First-principles data

- SrNiCmO4 in I4mm: HSE sizes of the largest moments within atomic spheres (Cm) 6.41 μB, sizes of the largest moments within atomic spheres (Ni) 1.16 μB
- Bi₁₀Au₄Pd in R3̄m: r²SCAN+rVV10 bulk modulus 78 GPa
- PaRb₄F₁₀ in C2/m: r²SCAN shifted to the HSE06 gap onset of direct absorption at 1 per μm 4.58 eV, theoretical onset above band gap 0.67 eV, onset of direct absorption at 10 per μm 5.08 eV, direct absorption at 589 nm 0.00 per μm, efficiency of an ideal solar cell 0.5 μm thick by direct absorption 0.0 %
- AuRhMg₄La₂ in Amm2: r²SCAN interband ε2 (3 eV) 9.4, interband ε2 (5 eV) 4.7